Formula  Symmetry  Method  Density of states within about 0.4 eV of the Fermi level [states/eV per atom]
CrWTa4  P4/mmm  DFT (PBEsol)  1.017